Ga2AsSb (Pmm2, #25) (+1.2% biaxial strain in the (100) plane) was studied in MACE-MPA-0 (machine-learned potential), where its energy relative to the unstrained cell equals 2.507 meV/atom and its mean in-plane stress, positive in tension equals 1.242 GPa.
Within rev-vdW-DF2, ScZnInO4 (R3m, #160) (+1% biaxial strain in the (0001) plane) is found to have an energy relative to the unstrained cell of 2.265 meV/atom and a mean in-plane stress, positive in tension of 2.924 GPa.
Within rigid-ion Morse (force field), Ba3ZrTi2O9 (P4/mmm, #123) (-0.5% biaxial strain in the (001) plane) is found to have an energy relative to the unstrained cell of 0.634 meV/atom and a mean in-plane stress, positive in tension of -1.513 GPa.
GeSi6 (R3m) (+4.5% shear strain between [11-20] and [1-100]) was studied in DFT (PBE), where its energy relative to the unstrained cell equals 8.475 meV/atom and its shear stress equals 2.892 GPa.
HfSn2GeO8 (Pmmm, #47) (-1.6% biaxial strain in the (100) plane) was studied in MACE-MPA-0 (machine-learned potential), where its energy relative to the unstrained cell equals 5.963 meV/atom and its mean in-plane stress, positive in tension equals -5.113 GPa.
VOF (P21/c) (+1% uniaxial strain along [001]) was studied in CHGNet 0.3.0 (machine-learned potential), where its energy relative to the unstrained cell equals 0.469 meV/atom and its uniaxial stress, positive in tension equals 1.315 GPa.
Within EAM (force field), AgAl (Pm, #6) (+3% biaxial strain in the (001) plane, other dimensions held) is found to have an energy relative to the unstrained cell of 17.28 meV/atom and a mean in-plane stress, positive in tension of 4.780 GPa.
WRu3O8 (P2/m, #10) (+1.5% biaxial strain in the (001) plane) was studied in DFT (PBEsol), where its energy relative to the unstrained cell equals 3.382 meV/atom and its mean in-plane stress, positive in tension equals 3.685 GPa.